Within DFT (PBEsol), the band of the N-C stretch of CH2 bonded to C and N (mixed with the rock of CH3 bonded to C; the 3rd highest in wavenumber of 3 such; one mode per cell) at the reacting site after the step Hf(NEtMe)4 → Hf(NEtMe)3* + NEtMe* on bare β-Si3N4(0001) (1.5 nm² cell) (remark: the product may have lower forms) is found to have a mean length of the bonds involved in the stretch of 1.500 Å. The band of the O-H stretch of weakly hydrogen-bonded OH bonded to Si (the higher in wavenumber of 2 such; 4 modes per cell) at the reacting site after the step O-H* + MoOCl4 → O-MoOCl3* + HCl on α-cristobalite SiO2(101) with 4.9 single silanols per nm² (1.6 nm² cell) was studied in DFT (PBEsol) (remark: the product may have lower forms), where its mean length of the bonds involved in the stretch equals 0.977 Å. The band of the Ge-Cl stretch of Cl bonded to Ge (one mode per cell) at the reacting site after the step SiH3Cl(g) → SiH3* + Cl* (at the two atoms of one dimer (bare Ge and bare Ge)) on Si(001)-(2×1) slab with the remaining surface sites passivated by hydrogen (slab model with a cell area of 2.4 nm²) was studied in r2SCAN+rVV10 (remark: the product may have lower forms), where its mean length of the bonds involved in the stretch equals 2.197 Å and its longitudinal interatomic force constant (Cartesian IFC) of the bond equals 11.0 eV/Å².